Computed values

## adsorbed iridium cluster of 5 atoms on clean TiN(100), lowest-energy geometry found, no chemical reaction with the support
GGA-PBEsol results
remark: the same calculation in r2SCAN+rVV10 missed its lab check; a larger cell may hold a lower, longer shape
cluster binding energy per atom vs. separated adatoms on the surface (positive = bound): 1.27 eV
single-atom removal energy, referenced to an isolated adatom on the surface: 1.71 eV
formation energy per atom with respect to bulk metal: 1.80 eV
cohesive energy per atom of the adsorbed cluster, including its bonding to the surface, vs. free atoms (positive = bound): 6.57 eV
E_3 + E_2 − E$_{N}$ (adsorbed clusters, N the total number of atoms): 2.54 eV

## near-interface regular Si–O bond, a-HfO$_{2}$ on a-SiO$_{2}$, 1.3 Å into the amorphous SiO2 from interface 1, total charge 0, reaction: Si-O + HF → Si-F + H-O
RPBE results
remark: one path at one site in one model; an end point may not be fully relaxed; more than one step, with one saddle converged; the path dips below its start; not checked against measurements
activation barrier in the forward direction: 1.57 eV